Calculated properties

Within r2SCAN+rVV10, the band of the bend of SiH bonded to two Ge (the higher in wavenumber of 2 such; one mode per cell) at the reacting site after the step H* + H* → H2(g) (with both atoms from the first of two neighbouring top atoms that aren't dimerised (SiH-H and SiH-H); each site atom also has an outer H) on H-covered Ge(001)-2×1, with its top layer of Si (2.6 nm² cell) (remark: not checked against measurements; the product may have lower forms) is found to have an out-of-plane IR intensity per cell of 0.0 km/mol. A C atom (bonded to 3 H and Si, and to Hf of the surface) of intact adsorbed SiMe3(NHSiMe3) on bare monoclinic HfO2(001) (coverage 0.95 per nm²) was studied in r2SCAN on r2SCAN+rVV10 geometries (remark: the surface is metastable, as it has a lower form; at best metastable, as a reacted form is lower; a bond of the surface opens), where its ground-state Bader charge of C equals -0.83 e, its final-state partial charge on C from Bader analysis, including the charge of the core hole equals -1.46 e and its gain in QTAIM electron population of the adsorbate due to the core hole (exaggerates the charge transfer) equals 0.14. thermal ALD of ScSi on Sc/Si-terminated ScSi(010) (axes c < a < b) from Sc(acac)3, then SiH2Cl2 (doses: 10 Pa for 2 s then 100 Pa for 10 s, with 5 s purges, acac: acetylacetonate) was studied in a mean-field microkinetic model on RPBE//rev-vdW-DF2 (worse than guessing on published processes) (remark: this model missed its lab check; the model has no silicide that is richer in Si; the precursor already loosens a ligand as it lands; the model has no sink for the precursor's carbon, so any that stays limits growth; no growth of ScSi, with solid C favoured; that may be false, as this functional puts deposition too far uphill), where its net Sc GPC at 300 °C equals 0.00 atoms/nm². The reaction Si-C + HBr → Si-Br + H-C of one molecule with one Si-C bond in carbon-bridged OSG (SiCOH) with bridging CH2:O = 1:3 (model Si32C16O48H32) (at one 1.87 Å bond picked for a low transition state, with the attacked Si bonded to 2 O and 2 C, and the leaving C to 2 H and 2 Si at angles of 108°, 108° and 120° to the bond, with the molecule beside it, before it reacts) was studied in r2SCAN+rVV10 (remark: the glass is a bond-switching model), where its Si···C separation of the attacked centre and the leaving atom equals 1.88 Å, its Si–Br_mol distance at the attacked Si equals 4.09 Å, its d(Br_molecule–H_transferred) equals 1.53 Å and its distance between the leaving C and the transferred H equals 4.57 Å. Within ωB97M-V/SMD//B3LYP-D4, the saddle point for breaking the Hf-O bond of the Hf(OH)F2-OHf(OH)3 cluster (HfO2 model) by the OH⁻ anion in water (3 further explicit waters, etchant at 1 mol/L, hydrolysis; at this point: Hf-O breaks) is found to have a WBI(Hf–O_leaving) of 0.05, an IAO atomic charge at the Hf centre of 1.85 e and a charge of the departing O atom in the intrinsic atomic orbital basis of -0.90 e. The etch step (*O)SiF3 + HF(g) → *OH + SiF4(g) (HF breaking the last Si-O back bond; once the site has reacted with 2 HF) on OH-terminated a-SiO2, 4.1 OH/nm² (at a site where one Si atom starts bonded to F at 1.56, F at 1.57, F at 1.57, O at 1.60 Å, 1.45 nm² cell) was studied in r2SCAN+rVV10 (remark: one patch of a glass that a learned potential made; one site of one small amorphous model; the surface is metastable, as it has a lower form), where its ZPE correction to the adsorption energy before reaction equals 0.08 eV. Ti-site Cd (CdTi) in cubic RuTi in Pm-3m (rich limits set by the pure elements or spontaneous vacancies, ignoring other compounds) was studied in optB86b-vdW on r2SCAN geometries (remark: not checked against measurements; may not be converged with the cell's size), where its heat of solution of bulk cadmium at the Ru-rich limit equals 0.36 eV and its heat of solution of bulk cadmium at the Ti-rich limit equals 1.89 eV. orthorhombic LiRh3 in Imm2 ((001) top surface, current along [100], single crystal with fully diffuse surfaces) was studied in r2SCAN + a Boltzmann size-effect model (remark: not checked against measurements; its bulk resistivity comes from a calculation that missed its lab check), where its square-wire resistivity at 295 K and 5 nm linewidth equals 11.9 micro-ohm cm, its square-wire resistivity at 295 K and 10 nm linewidth equals 9.75 micro-ohm cm and its square-wire resistivity at 295 K and 20 nm linewidth equals 8.60 micro-ohm cm.